| Compound | System | Functional | Remark | Additional thermal resistivity at 300 K [m K/kW] |
|---|---|---|---|---|
| beta-silicon nitride | silicon-site yttrium, charge state -1, free-carrier scattering neglected, defect concentration 1 × 10²⁰ cm⁻³, directionally averaged | PBEsol (partly with r2SCAN force constants) + T-matrix and Boltzmann transport | the same calculation in r2SCAN missed its lab check on dopants that give free carriers; the defect's scattering is probably a little low; this method makes the pure crystal's conductivity far too high | 15 |